- m-HfO₂, copper-magnesium pair (Cuᵢ–Mg(Hf)), charge +2, spin 1/2, about C1 symmetry, nucleus: O with 1 Cu at 1.81 Å, 2 Hf at 2.17 to 2.27 Å and 1 Mg at 2.23 Å, 2.71 Å from the atom with the most spin: HSE06 smallest-magnitude principal value of the ¹⁷O hyperfine tensor -6.46 MHz, ¹⁷O principal hyperfine coupling constant (middle by magnitude) -7.31 MHz, ¹⁷O A-tensor eigenvalue of largest magnitude -31.5 MHz, core-polarization contribution to the ¹⁷O isotropic hyperfine coupling constant 6.97 MHz
- MgO (space group Fm-3m), F on O's site next to Sc on Mg's site, charge 0, spin 1, about Cs symmetry, nucleus: O with 5 Mg at 2.02 to 2.14 Å and 1 Sc at 2.19 Å, 2.19 Å from the atom with the most spin, mean of 2 alike: HSE06 (remark: the ground state is unsure) smallest-magnitude principal value of the ¹⁷O hyperfine tensor -20.3 MHz, ¹⁷O principal hyperfine coupling constant (middle by magnitude) -21.5 MHz, ¹⁷O A-tensor eigenvalue of largest magnitude -30.2 MHz, core-polarization contribution to the ¹⁷O isotropic hyperfine coupling constant 1.53 MHz
- hafnon (HfSiO₄), vacancy-lanthanum pair (VO–LaHf), charge +2, spin 1/2, about C1 symmetry, nucleus: O with 1 Si at 1.64 Å and 2 Hf at 2.11 to 2.26 Å, 2.68 Å from the atom with the most spin: HSE06 (remark: the defect's images may have set the spin's place) smallest-magnitude principal value of the ¹⁷O hyperfine tensor -3.14 MHz, ¹⁷O principal hyperfine coupling constant (middle by magnitude) -3.21 MHz, ¹⁷O A-tensor eigenvalue of largest magnitude -10.3 MHz, core-polarization contribution to the ¹⁷O isotropic hyperfine coupling constant 1.71 MHz
- m-ZrO₂, germanium-aluminum pair (GeZr–AlZr), charge 0, spin 1/2, about C1 symmetry, nucleus: O with 1 Al at 1.96 Å and 2 Zr at 2.02 to 2.04 Å, 2.5 Å from the atom with the most spin: HSE06 (remark: a lower, rearranged state exists) smallest-magnitude principal value of the ¹⁷O hyperfine tensor -0.85 MHz, ¹⁷O principal hyperfine coupling constant (middle by magnitude) -1.00 MHz, ¹⁷O A-tensor eigenvalue of largest magnitude -24.2 MHz, core-polarization contribution to the ¹⁷O isotropic hyperfine coupling constant 6.22 MHz